Computed values

Formula	Case	Method	Remark	Result
atomic I adsorbed on Ir(111) precovered with 1.9 (MeCp) per nm²	supercell area of 1.61 nm²	r²SCAN+rVV10//rev-vdW-DF2	the same calculation in rev-vdW-DF2 missed its lab check on clean surfaces; the clean surface's cell may differ in width	coverage-induced change in adsorption energy from the clean surface (positive if weaker) 0.22 eV
HF-covered buckled-dimer Si₀.₅Ge₀.₅(100)-p(2×2) (6.5 HF per nm², starting from the bare surface)	reaction HF(g) → HF(surface, split or whole), 1.23 nm² supercell	rev-vdW-DF2//r²SCAN+rVV10	r2SCAN+rVV10 missed its lab check on metals; a rebuilt layer, which a real surface needn't reach; one random arrangement of the alloy	mean energy of reaction for building up this coverage from zero -1.91 eV; avg. reaction energy, initial coverage 4.9 nm⁻², final coverage as stated -1.44 eV
Si(110) with an on-top H monolayer (one per top Si) plus an additional 2.4 HCl per nm²	recoil ejection of Cl from the surface, outward normal impulse on the chlorine atom, bound to 1 surface silicon atom and recessed 1.01 Å from the highest atom, recoil energy 9.322 eV, one trajectory in a 1.25 nm² cell at 0 K	r²SCAN molecular dynamics	-	attractive force drawing Cl back to the surface after 7.6 fs 0.95 eV/Å; attractive force drawing Cl back to the surface after 15.4 fs 1.79 eV/Å; attractive force drawing Cl back to the surface after 22.2 fs 2.21 eV/Å; attractive force drawing Cl back to the surface after 30.88 fs 2.37 eV/Å; attractive force drawing Cl back to the surface after 40.28 fs 2.26 eV/Å; attractive force drawing Cl back to the surface after 50.56 fs 1.95 eV/Å
calcium-doped HfO₂ in the polar Pca2_1 phase, Ca on 6.25% of cation sites with compensating V_O on 3.12% of O sites	(111) film, -2% biaxial strain, Hf₃₀Ca₂O₆₂ SQS cell, homogeneous polarization switching via Pbcm with O crossing the cation planes	HSE06 on r²SCAN+rVV10 geometries	-	calculated bandgap energy (at the transition state) 4.98 eV